Ti2Na12SiS12 (space group P-42_1c) (gap: HSE06, wavelength: 589, thickness: 500) was studied in r2SCAN with independent particles and HSE06's gap, at long wavelengths, where its index of refraction n(λ → ∞) at the independent-particle level equals 2.04 and its IPA birefringence Δn(0) in the static limit equals 0.042. Sr6HgRe12O48 (space group P422) (gap: HSE06, wavelength: 420, thickness: 500) was studied in r2SCAN with independent particles and HSE06's gap, at long wavelengths, where its index of refraction n(λ → ∞) at the independent-particle level equals 1.82 and its IPA birefringence Δn(0) in the static limit equals 0.003. chalcopyrite CdSiAs2 (space group I-42d) (gap: HSE06, wavelength: 589, thickness: 500) was studied in r2SCAN+rVV10 with independent particles and HSE06's gap, at long wavelengths, where its index of refraction n(λ → ∞) at the independent-particle level equals 3.27 and its IPA birefringence Δn(0) in the static limit equals 0.025. ordered AgI0.75Br0.25 (space group Pm-3m) (gap: HSE06, wavelength: 589, thickness: 500) was studied in r2SCAN+rVV10 with independent particles and HSE06's gap, at long wavelengths, where its index of refraction n(λ → ∞) at the independent-particle level equals 2.46 and its IPA birefringence Δn(0) in the static limit equals 0.000. NaLiBe2F6 (space group C2/c) (gap: G0W0, wavelength: 157, thickness: 500) was studied in r2SCAN with independent particles and G0W0's gap, at long wavelengths, where its index of refraction n(λ → ∞) at the independent-particle level equals 1.32 and its IPA birefringence Δn(0) in the static limit equals 0.003. LuAcS3 (space group Pnma) (gap: HSE06, wavelength: 589, thickness: 500) was studied in PBEsol with independent particles and HSE06's gap, at long wavelengths, where its index of refraction n(λ → ∞) at the independent-particle level equals 2.69 and its IPA birefringence Δn(0) in the static limit equals 0.037. RbInSi2S6 (space group I4/mcm) (gap: HSE06, wavelength: 589, thickness: 500) was studied in r2SCAN+rVV10 with independent particles and HSE06's gap, at long wavelengths, where its index of refraction n(λ → ∞) at the independent-particle level equals 2.01 and its IPA birefringence Δn(0) in the static limit equals 0.201.